rev-vdW-DF2 on r²SCAN+rVV10 geometries gives one iron atom on free-standing monolayer 1H-WS₂ with a vacancy of one tungsten and all its six sulfur neighbours (remark: the same calculation in r2SCAN+rVV10 missed its lab check; the empty opening is metastable) a binding energy at the most stable site, relative to the free atom (positive = bound) of 6.27 eV and an energy of the lowest-energy site referenced to the adatom on the pristine sheet of -4.32 eV.
r²SCAN+rVV10 gives C2H4 adsorbed on bare CoSi2(111), ending in a Si-Co-Si trilayer (coverage 0.91 per nm², intact) (remark: distant slab atoms move, so it may depend on the cell's size) a shortest C(adsorbate)-Si(surface) bond length of 1.94 Å, a largest change in C–C bond distance upon adsorption of 0.226 Å and a largest C-H bond length change, adsorbed minus free molecule of 0.013 Å.
transition-state theory on r²SCAN+rVV10 predicts that the reaction hexyne → C6H9* + H* (by C-H scission; hexyne = 3-hexyne) on bare Ru(0001) (1.01 nm² cell, gas at 10 Pa) (remark: this method missed its lab check on sticking probabilities; assumes that the H is carried off) has a log10 of net reaction events per site per second at 150 °C, disregarding competing reactions of 4.5, a log10 of net reaction events per site per second at 250 °C, disregarding competing reactions of 4.4, a log10 of net reaction events per site per second at 350 °C, disregarding competing reactions of 4.4 and a log10 of net reaction events per site per second at 450 °C, disregarding competing reactions of 4.3.
ωB97X-D3(BJ) predicts that gaseous GaH(NMe2)2⁺ (doublet, cation of: bis(dimethylamido)hydridogallium) has a ZPE of 4.651 eV.
DFT (r2SCAN) predicts that an O atom (neighbours Ga at 1.83 Å (which has 3 O), Ga at 1.86 Å (4 O), Zn at 1.98 Å (4 O); 3.03 Å from the defect) at an O vacancy holding two H (charge +1; as H2; the missing O was bonded to 3 Ga; nearest metals Ga at 1.9 Å, Ga at 2.4 Å, Ga at 2.8 Å, Ga at 3.0 Å and Ga at 3.2 Å) in amorphous In-Ga-Zn-O (In:Ga:Zn = 1:4:1) (remark: not checked against measurements; a learned potential made the glass; this form is never the stable one in HSE06) has an oxygen-17 isotropic hyperfine coupling (HFC) of -59.5 MHz, a smallest-magnitude ¹⁷O A-tensor principal component of -48.1 MHz, an intermediate-magnitude principal component of the oxygen-17 hyperfine interaction of -49.1 MHz and a ¹⁷O HFC tensor principal value of greatest magnitude of -81.4 MHz.
hybrid DFT (HSE06) predicts that interstitial N in a stack of amorphous Al₂O₃ sandwiched between W(110) electrodes, with an excess of 6.2 O per nm² (1.3 Å from the outermost atomic plane of the electrode at interface 1, 8.8×10¹³ cm⁻²) (remark: one site in one model; the defect moves or rebonds away from this site; includes a wider rearrangement of the stack; another form of the defect shifts it differently; only its sign was checked against measurements) has a change in electron barrier height, ΔΦB,n (positive = higher EWF) of 0.16 eV.
optB88-vdW//rev-vdW-DF2 gives the decomposition of *HCOOH to *HCO and *OH on CH₂CHCH₂-modified Rh(111) (CH₂CHCH₂ coverage 3.0 nm⁻²) (simulation cell of 1.01 nm² in the surface plane) (remark: the same calculation in rev-vdW-DF2 missed its lab check on clean surfaces' barriers; any barrier to entering the layer is left out) a transition-state energy referenced to the vapour-phase reactant of -0.35 eV.
CCSD(T)//ωB97X-D3(BJ) gives the reaction SiCl(OSiH₃)(g) → SiCl(g) + SiH₃O(g) (remark: not checked against measurements) a 0 K bond dissociation energy of 5.54 eV.
rev-vdW-DF2 gives Mo(NH₂)(PF₃)₂ adsorbed on the Mo/N-terminated (001) surface of β-Mo₂N (remark: some starts fell apart, so it may be short-lived) a Mo–N bond length in the adsorbate of 2.18 Å.
HSE06+rVV10 on r²SCAN+rVV10 geometries predicts that one Ni atom on free-standing graphene with a divacancy whose 4 rim atoms each carry one H (remark: the same calculation in r2SCAN+rVV10 missed its lab check) has a binding energy at the most stable site, relative to the free atom (positive = bound) of 1.33 eV, a transition-state energy relative to the isolated atom, for passage through the sheet of -0.49 eV, an energy of the lowest-energy site referenced to the adatom on the pristine sheet of -0.76 eV and a transition-state energy for passing through the sheet, relative to an adatom on the pristine sheet of 0.08 eV.
RPBE//rev-vdW-DF2 gives the formation of SiH₂* and dmap* from SiH₂OCH(CH₂N(CH₃)₂)(CH₃)* on the Si-terminated (111) facet of NiSi₂ (dmap: 1-dimethylamino-2-propoxide) a forward barrier Ea,fwd, referenced to the adsorbed reactant of 0.40 eV.
HSE06 on r²SCAN geometries predicts that an O atom (bonded to 1 In, 2 Ga and 1 Zn; 3.81 Å from the defect) at interstitial H (charge -1; as a hydroxyl; nearest metals Zn at 2.4 Å, Ga at 2.5 Å, In at 2.6 Å, In at 2.7 Å and Zn at 3.0 Å) in amorphous InGaZnO₄ quenched at 3 K/ps (remark: such values missed their lab check; a learned potential made the glass; it may ionize in a larger cell; metals trap two of the electrons, and in HSE06 such forms are almost never as stable as charge +1; includes a lasting rearrangement of the glass) has a ¹⁷O quadrupole coupling C_Q (eQV_zz/h) of 3.40 MHz.